Computed values

When zinc-blende aluminum phosphide (sheared by +2.25% between the [110] and [001] axes) is calculated with DFT-LDA, the energy relative to the unstrained cell is 1.953 meV/atom and the shear stress is 1.385 GPa.

We ran MACE-MPA-0 (machine-learned potential) on the hafnium titanium molybdenum silicide Hf2TiMoSi2 [P21/m] (+2.4% (010) biaxial strain, out-of-plane dimension fixed) and found that its energy relative to the unstrained cell is 22.82 meV/atom and its mean in-plane stress, positive in tension is 8.478 GPa.

When Ge2Sb2S5 [Cm] (-2% isotropic strain within the (001) plane) is calculated with GGA-PBEsol, the energy relative to the unstrained cell is 8.136 meV/atom and the mean in-plane stress, positive in tension is -2.829 GPa.

We ran PBE+D3 on AsTe [Fm-3m] (uniaxial [111] strain of +1.6%) and found that its energy relative to the unstrained cell is 0.584 meV/atom and its uniaxial stress, positive in tension is 0.668 GPa.